| Compound | Space group | Method | V/N [Å3/atom] |
|---|---|---|---|
| CsK2OsO4 | I-4m2 | DFT (r2SCAN) | 19.9 |